compound	space group	system	theory	remark	calculated electronic band gap [eV]	measured
Cu2GeS2Te	Imm2	uniaxially strained by -2% along [010]	hybrid DFT (HSE06)	-	1.10	-
SrMg5Sb4	P-3m1	-	hybrid DFT (HSE06)	-	0.85	-
KNaAu2Te2	Amm2	-	DFT (PBEsol)	doubtful: it relaxed to a cell whose proportions differ from the given one's by over 8%	1.19	-
CaZn4S4Se	R3m	-	DFT (r2SCAN)	-	1.99	-
Na2LaBiSe3S	Pm	-	DFT (r2SCAN)	-	1.91	-
AlLa2Y	P4/mmm	lattice fixed to that of MgLa2Y	hybrid DFT (HSE06)	-	0.00	-
Cd2Zn3SSe4	R3m	-4.5% biaxial strain in the (11-20) plane	hybrid DFT (HSE06)	-	1.82	-
Mn2CoSn	F-43m	+2.4% [111] uniaxial strain, lateral dimensions fixed	revTPSS	-	0.00	-
bismuth antimonide (BiSb)	R3m	-	DFT (r2SCAN)	doubtful: so small a gap may close between the k-points	0.02	-
Cu2CdGeSe3Te	Cm	uniaxially strained by -0.5% along [010]	hybrid DFT (HSE06)	-	0.81	-
Ba2Mg2As2O	I4/mmm	-	r2SCAN0	-	1.81	-
BaSr3Hf4O12	P4/mmm	-	GW (G0W0 from r2SCAN)	-	5.54	-
zinc-blende BeS	F-43m	at 3 GPa	DFT (PBEsol)	-	2.84	BeS (F-43m) at ambient pressure: band gap 5.5 eV
Ba4Ra2As3I3	P-1	-	N12-SX	-	1.94	-
GaB2P2Sb	P3m1	-	PBEsol+SOC	doubtful: the gap is so narrow that the bands may be crossed or inverted	0.09	-
ScIrGa2	Cmcm	-	HISS	-	0.00	-
YLuZrP3	Cmcm	-	HISS	-	0.00	-
zinc orthostannate (Zn2SnO4)	I-42m	-	mBJ	-	2.88	-
Al4BNP4	R3m	-	optB88-vdW	-	0.63	-
cadmium diarsenide (CdAs2)	I4122	-	vdW-DF-cx	-	0.31	band gap 1.0 eV (tetragonal)
TiZr2Ru	I4/mmm	-	hybrid DFT (HSE06)	-	0.00	-
Zn8S6TeSe	Pm	-	evGW0@r2SCAN	-	3.30	-
titanium dioxide-B	-	+1.5% [001] uniaxial strain, lateral dimensions fixed	hybrid DFT (HSE06)	-	4.32	TiO2 (TiO2 (B), C2/m): band gap 3.0 eV (n-type)
H4NBr phase III	-	-	r2SCAN+D3(BJ)	-	4.95	-